{"formula": "ordered WSe1.5S0.5", "case": "sheet", "xc": "DFT-PBEsol", "remark": "doubtful", "CBM depth below vacuum [eV]": 3.43}
{"formula": "LiLu4AlSe8", "sg": "F-43m", "case": "-1.2% biaxial strain in the (110) plane", "xc": "DFT-PBEsol", "m_e* [m_0]": 0.27}
{"formula": "NbTi2N3", "sg": "C2/m", "xc": "DFT-PBE", "mean atomic volume [Å³ per atom]": 10.0}
{"formula": "GeBi2Te4", "sg": "R-3m", "xc": "DFT (LDA)", "m_e* [m_0]": 0.12}